Simulation summary

Formula & Space group & Theory & Mixing enthalpy with respect to R$\bar{3}$m La$_{2}$PbI$_{2}$ and R$\bar{3}$m La$_{2}$GeI$_{2}$ [meV atom⁻¹] \\
\hline
La$_{4}$PbGeI$_{4}$ & C2/m, #12 & HSE06+D3 & 7.117 \\